crystal & symmetry & case & theory & remark & surface energy [J/m²] \\
\hline
(110) VAu$_4$ surface & I4/m & 13.6 Å slab & PBEsol & - & 1.4 \\
AuAgSn2 & P-3m1 & (10-10) surface, 14.9 Å film & PBEsol & doubtful: it includes the strain energy of another functional's geometry & 0.8 \\
CrNb2CN2 & Immm & (001) surface, 18.4 Å film & SevenNet-l3i5 (machine-learned potential) & - & 1.9 \\
AlSb (aluminum antimonide) & F$\bar{4}$3m & (110) slab, 13.1 Å slab & PBE+D4 & doubtful: it includes the strain energy of another functional's geometry & 0.8 \\
(100) AgAuS surface & Cmcm & 4.5 Å slab & PET-OMat-S+D3(BJ) (machine-learned potential) & - & 0.5 \\
(100) FeMoSi$_2$ surface & P2$_1$ & 9.3 Å slab & vdW-DF-cx & doubtful: it includes the strain energy of another functional's geometry & 3.1 \\
(11$\bar{2}$0) Al$_3$PAs$_2$ surface & P3m1 & 10.0 Å slab & PBE & - & 0.8 \\
(10$\bar{1}$0) layered hexagonal aluminum nitride surface & P6$_3$/mmc & 8.6 Å slab & revPBE+D3 & doubtful: it includes the strain energy of another functional's geometry & 2.5 \\
(010) AuCuSn$_2$ surface & Imm2 & 10.5 Å slab & PBE & doubtful: it includes the strain energy of another functional's geometry & 0.9 \\
ZnNiTe2 & P-3m1 & (10-10) surface, 3.7 Å film & r2SCAN & doubtful: it includes the strain energy of another functional's geometry & 0.3 \\
(010) ordered GeS$_{0.5}$Te$_{0.5}$ surface & Cm & 8.1 Å slab & PET-OMAD-S (machine-learned potential) & - & 0.3 \\
(100) MoGeSi surface & Pmn2$_1$ & 6.8 Å slab & r2SCAN & doubtful: it includes the strain energy of another functional's geometry & 2.1 \\
(001) orthorhombic platinum monogermanide surface & - & 6.1 Å slab & PET-MAD-S 1.6 (machine-learned potential) & - & 1.1 \\
(010) B$_2$NAs surface & C2/m & 5.2 Å slab & PET-MAD-S 1.6 (machine-learned potential) & - & 0.6 \\
(100) Ga$_3$SbS$_4$ surface & I4/mmm & 13.5 Å slab & PBEsol & - & 0.2 \\
MoFe3 & P63/mmc & (0001) surface, 6.1 Å film & EAM (force field) & - & 1.5 \\